Task: estimate the rev-vdW-DF2 result for the reaction Ru(acac)3* → Ru(acac)2* + acac* on Ru(0001) precovered with 0.6 acac per nm² (1.59 nm² cell, acac: acetylacetonate) (remark: the barrier may be too high, as the path starts above the reactants' lowest state; DFT didn't follow the whole path).
Answer: Ru-O distance in the transition state (breaking bond) 2.08 Å, magnitude of the transition state's imaginary frequency (rigid slab) 47 cm-1, net Bader charge on the adsorbate in the transition state -1.35 e and zero-point correction to the forward barrier 0.00 eV